{"compound": "ordered Hf₀.₅Ti₀.₅S₂", "space_group": "Imma, No. 74", "method": "WC", "remark": "doubtful: it includes the strain energy of another functional's geometry", "mixing enthalpy with respect to Fd3̄m TiS₂ and Fd3̄m HfS₂ [meV/atom]": 12.27}